DFT results

[r2SCAN+rVV10] SnNa2Cs3P3 (Cmce, orthorhombic): G = 13 GPa, tensile modulus = 33 GPa
[r2SCAN+D4] Ti2Nb4N3Cl5F (P-1): G = 18 GPa, tensile modulus = 49 GPa
[r2SCAN+rVV10] Sc5GeTe4 (I4/m, tetragonal): G = 39 GPa, tensile modulus = 99 GPa
[DFT-r2SCAN] NaWN2 (P63/mmc): G = 96 GPa, tensile modulus = 245 GPa
[DFT-r2SCAN] α-WO3 (P4/nmm, tetragonal): G = 97 GPa, tensile modulus = 244 GPa
[r2SCAN+rVV10] GaRbS2 (C2/c, monoclinic): G = 18 GPa, tensile modulus = 45 GPa
[DFT-r2SCAN] Cu6La2Ca (P6/mmm, hexagonal): G = 16 GPa, tensile modulus = 46 GPa
[r2SCAN+rVV10] Ga2BeSe4 (I-4, tetragonal): G = 35 GPa, tensile modulus = 86 GPa
[DFT-r2SCAN] MgFrSb (P63/mmc, hexagonal): G = 14 GPa, tensile modulus = 34 GPa
[r2SCAN+rVV10] Zn2Ca5Sr2As2Se6 (P3m1, trigonal): G = 27 GPa, tensile modulus = 69 GPa
[DFT-r2SCAN] Zr3AlSi2Se2S (Pmmn, orthorhombic): G = 79 GPa, tensile modulus = 192 GPa
[DFT-r2SCAN] InNi21B20 (Pm-3m, cubic): G = 103 GPa, tensile modulus = 268 GPa
[DFT-r2SCAN] ThY6CaC10 (P2/m, monoclinic): G = 55 GPa, tensile modulus = 138 GPa
[DFT-r2SCAN] Mg12Zn3TcTe16 (I-43m): G = 14 GPa, tensile modulus = 39 GPa
[r2SCAN+rVV10] Au3Sr2 (R-3m, rhombohedral): G = 13 GPa, tensile modulus = 36 GPa
[DFT-r2SCAN] Sr3Al3Ge2SbO14 (P321): G = 52 GPa, tensile modulus = 134 GPa
[DFT-r2SCAN] Ir4YNa2Si4 (I4/mmm, tetragonal): G = 55 GPa, tensile modulus = 137 GPa
[r2SCAN+rVV10] VSb2I2 (R-3m, rhombohedral): G = 14 GPa, tensile modulus = 35 GPa
[r2SCAN+rVV10] CrGeTe2 (P4/mmm, tetragonal): G = 40 GPa, tensile modulus = 99 GPa
[DFT-r2SCAN] Sn5Ga3Co8Ta8Li3 (R3m, rhombohedral): G = 99 GPa, tensile modulus = 250 GPa
[DFT-r2SCAN] Nb2KRbO6 (P4/mmm, tetragonal): G = 29 GPa, tensile modulus = 77 GPa
[DFT-r2SCAN] wurtsalt ZrZnN2: G = 89 GPa, tensile modulus = 231 GPa
[DFT-r2SCAN] Ba2InNbO6 (Fm-3m): G = 87 GPa, tensile modulus = 221 GPa
[DFT-r2SCAN] PbIr8W (I4/mmm, tetragonal): G = 64 GPa, tensile modulus = 164 GPa